rev-vdW-DF2//r²SCAN+rVV10 gives the reaction Hacac → acac* + H* (by O-H scission; Hacac = acetylacetone (enol)) on clean (111) surface of platinum (lateral cell area: 1.07 nm²) (remark: not checked against measurements; its electronic state is in doubt) a reaction energy to the adsorbed products, relative to the separated reactants of -0.58 eV.